Computed values

With DFT (r2SCAN), we obtain for trigonal PbCdSe2 (P3m1, trigonal) a lattice constant a of 4.359 Å, a lattice constant c of 8.200 Å, a density of 5.877 g/cm³ and a mean distance to the nearest neighbour of 2.728 Å.

With mBEEF, we obtain for Mo2CrN (P63/mmc) a density of states within about 0.2 eV of the Fermi level of 0.595 states/eV per atom, a spin polarisation near the Fermi level of 44.17 % and a largest spin moment on one atom of 3.128 μB.

With DFT (r2SCAN), we obtain for tetragonal CoPd4Ni2Cu (P4mm, tetragonal) (remark: doubtful: the result may have an error that comes from the set-up or the analysis) a lowest optical phonon at the zone centre (negative if imaginary) of -87.98 cm⁻¹.

With GLLB-SC, we obtain for Hf4SnS4Se6 (P3m1) a calculated band gap of 0.95 eV.

Calculations on tetragonal BaTa4S6 (P4/mmm, tetragonal) with SevenNet-0 (machine-learned potential) yield a volume of 19.9 Å³ per atom.

Calculations on PbH3BrClF (Pnma) (at 4 GPa) with rVV10 yield a volume of 15.8 Å³ per atom.

Calculations on TaW3S4Te4 (Pm) with r²SCAN+D3(BJ) yield a density of 8.535 g/cm³, a mean distance to the nearest neighbour of 2.523 Å, a lattice constant a of 5.836 Å, a lattice constant b of 3.357 Å, a lattice constant c of 13.62 Å and a β of the conventional cell of 90.29 °.

With DFT (r2SCAN), we obtain for zinc blende SiSn (+1.5% biaxial strain in the (111) plane, other dimensions held) a mean distance to the nearest neighbour of 2.618 Å, a shortest distance from Si to its first shell of neighbours of 2.618 Å and a longest distance from Si to its first shell of neighbours of 2.635 Å.